Calculated properties

Q: What does r2SCAN+rVV10//rev-vdW-DF2 give for the reaction Ru(EtCp)2* → Ru(cyclo[C(CH2CH3)CCHCHCH])(EtCp)* + H* on Ru(10-15) precovered with 5.9 O per nm² (1.69 nm² cell) (remark: the same calculation in rev-vdW-DF2 missed its lab check on clean surfaces' barriers; the layer rearranges into a higher form than its reference, and a lower one may exist; the search may have missed a lower arrangement of the layer; it binds differently on the clean surface)?
A: The change in transition-state energy from the clean surface, with both energies relative to the gas is 1.47 eV.

Q: What does optB88-vdW//rev-vdW-DF2 give for the reaction Ir(CH2CHCH2)3* → Ir(CH2CHCH2)2(CH2CHCH)* + H* on Ir(211) precovered with 7.7 O per nm² (1.82 nm² cell) (remark: the same calculation in rev-vdW-DF2 missed its lab check on clean surfaces' barriers; it binds differently on the clean surface)?
A: The change in transition-state energy from the clean surface, with both energies relative to the gas is 3.85 eV.

Q: What does rev-vdW-DF2 give for MoOF4* → MoF4* + O* on Mo(110) precovered with 10.7 CO/nm² (supercell area of 1.12 nm²) (remark: this method missed its lab check on clean surfaces' barriers; the barrier may be far too high, as the path may not begin at the reactant's lowest pose; the saddle has no imaginary mode on a rigid slab; it binds differently on the clean surface)?
A: The change in transition-state energy from the clean surface, with both energies relative to the gas is 3.20 eV.